ordered CuIn0.5Ga0.5S2 in I-4, +3.6% shear strain between [001] and [110] / hybrid DFT (HSE06) / calculated smallest direct gap: 1.661 eV / energy relative to the unstrained cell: 3.636 meV/atom / shear stress: 1.596 GPa